DFT results

According to vdW-DF-cx, Mg2TeBr2 (R-3m) has a calculated smallest direct bandgap minus fundamental bandgap of an isolated layer of 0.46 eV, an isolated-layer ionization energy IE (work function if metallic) of 5.17 eV, a vacuum level difference across the freestanding monolayer of 0.00 eV, a calculated band gap increase from bulk to freestanding monolayer of 0.10 eV and an isolated-layer net areal moment density m/A of 0 μB per nm².